First-principles data

Ba8Pd2Ag in C2/m; r²SCAN; cell volume per atom: 51 Å^3/atom
BaRh2Zn2 in Fddd; r²SCAN; cell volume per atom: 21 Å^3/atom
Sc₅ZrSb₆ in No. 12; r2SCAN+rVV10; cell volume per atom: 25 Å^3/atom
ZrTi₂Se₄ in No. 12; r²SCAN; cell volume per atom: 21 Å^3/atom
Y₄SiSbTe₂ in No. 10; r2SCAN+rVV10; cell volume per atom: 28 Å^3/atom
Ca₂Ni₆P₅ in No. 139; r²SCAN; cell volume per atom: 13 Å^3/atom
FeRh₉Pt₂ in No. 123; r²SCAN; cell volume per atom: 14 Å^3/atom
HfV5Mo6 in Immm; r²SCAN; cell volume per atom: 15 Å^3/atom
Ag₃PdSc₃O₈ in No. 12; r²SCAN; cell volume per atom: 14 Å^3/atom
Ba₄RhI₅ in No. 12; r2SCAN+rVV10; cell volume per atom: 45 Å^3/atom
Ta2Nb10RhAu3 in Pmmm; r²SCAN; cell volume per atom: 18 Å^3/atom
Ba3NdIrO6 in R-3c; r²SCAN; cell volume per atom: 17 Å^3/atom
CaRh₃O₄ in No. 223; r²SCAN; cell volume per atom: 11 Å^3/atom
Ba₅Sr₃Au₂ in No. 72; r²SCAN; cell volume per atom: 53 Å^3/atom
LaTl₅Po₄ in No. 12; r2SCAN+rVV10; cell volume per atom: 39 Å^3/atom
CoNi₉Sb₂ in No. 123; r²SCAN; cell volume per atom: 12 Å^3/atom
BaZnP₁₄ in No. 62; r²SCAN; cell volume per atom: 22 Å^3/atom
Ti₅MnIr₆ in No. 10; r²SCAN; cell volume per atom: 15 Å^3/atom
La₂TiIr₃P₄ in No. 115; r²SCAN; cell volume per atom: 18 Å^3/atom
Fe₆Si in No. 166; r²SCAN; cell volume per atom: 11 Å^3/atom
ZnNiTi(PO4)3 in R3c; r2SCAN+U; cell volume per atom: 12 Å^3/atom
Sr₄BiTe₂Br in No. 139; r2SCAN+rVV10; cell volume per atom: 37 Å^3/atom
CeScSb in I4/mmm; r2SCAN+rVV10; cell volume per atom: 28 Å^3/atom
Sc₂Fe₃Si in No. 38; r²SCAN; cell volume per atom: 15 Å^3/atom